Simulation summary

At the HSE06 level, substitutional Nb on the Ga site (Nb_Ga) in AlGa₃P₄ (#215) (atomically ordered alloy, each species in equilibrium with its pure elemental phase) (remark: a hybrid suits this metal reservoir poorly; not checked against measurements) shows a formation energy with Fermi level in mid gap of 1.63 eV, a most stable charge with Fermi level in mid gap of 0.00 e, a formation energy with Fermi level at valence band top (charge +2) of 0.83 eV, a formation energy with Fermi level at valence band top (charge +1) of 0.93 eV, a formation energy with Fermi level at valence band top (charge 0) of 1.63 eV and a formation energy with Fermi level at valence band top (charge -1) of 3.83 eV.
According to rev-vdW-DF2 with HSE06 band edges, substitutional La on the Al site (La_Al) in AlInP₂ (#115) (chemical potentials referenced to the elemental phases) (remark: not converged with the cell's size; not checked against measurements) has a formation energy with Fermi level in mid gap of 0.33 eV and a most stable charge with Fermi level in mid gap of 0.00 e.